{"compound": "α-Al2O3", "space_group": "R-3c", "system": "Pt on Al's site, net spin 1 μB at charge 0 and 2 μB at charge -1", "method": "hybrid DFT (HSE06)", "remark": "such energies were too low in their lab check", "vertical optical emission energy, conduction band to defect, charge 0 before capture [eV]": 1.62, "E_abs for electron photoemission to the conduction band from q = -1 (vertical) [eV]": 4.98, "vertical emission energy for radiative capture of a hole by the defect in charge state -1 [eV]": 3.13, "vertical optical transition energy for hole ionization at q = 0 [eV]": 6.49}
{"compound": "monoclinic HfO2", "space_group": "P21/c", "system": "S on O's site next to a vacancy of O, on the O site with 3 Hf neighbours at a mean 2.08 Å and the O site with 3 Hf neighbours at a mean 2.08 Å, net spin 1 μB at charge +3 and 0 μB at charge +2, in a metastable form at charge +3", "method": "DD-r²SCAN", "remark": "it has rearranged away from the named sites; one charge is never the lowest (negative U); the host also self-traps holes; such values missed their lab check", "vertical emission energy for radiative capture of a hole by the defect in charge state +2 [eV]": 0.10, "vertical optical transition energy for hole ionization at q = +3 [eV]": 2.42}
{"compound": "elemental silicon", "system": "Mnᵢ–Ga_Si center, net spin 5 μB at charge +1 and 4 μB at charge 0", "method": "DFT (r2SCAN)", "remark": "such energies were too low in their lab check", "vertical optical emission energy, conduction band to defect, charge +1 before capture [eV]": 0.25, "E_abs for electron photoemission to the conduction band from q = 0 (vertical) [eV]": 0.37, "vertical emission energy for radiative capture of a hole by the defect in charge state 0 [eV]": 0.40, "vertical optical transition energy for hole ionization at q = +1 [eV]": 0.53}
{"compound": "β-gallia", "space_group": "C2/m", "system": "V_Ga–F_O center, on the Ga site with 4 O neighbours at a mean 1.84 Å and the O site with 3 Ga neighbours at a mean 1.91 Å, net spin 3 μB at charge +1 and 2 μB at charge 0, in a metastable form at charge 0", "method": "hybrid DFT (HSE06)", "remark": "the spin is unsure; such energies were too low in their lab check", "vertical optical emission energy, conduction band to defect, charge +1 before capture [eV]": 1.78}
{"compound": "alpha-quartz SiO2", "space_group": "P3221", "system": "B on Si's site next to interstitial Cu, net spin 1 μB at charge +1 and 0 μB at charge 0", "method": "DD-r²SCAN", "remark": "such values missed their lab check", "vertical optical emission energy, conduction band to defect, charge +1 before capture [eV]": 4.41, "E_abs for electron photoemission to the conduction band from q = 0 (vertical) [eV]": 7.10, "vertical emission energy for radiative capture of a hole by the defect in charge state 0 [eV]": 3.48, "vertical optical transition energy for hole ionization at q = +1 [eV]": 6.17}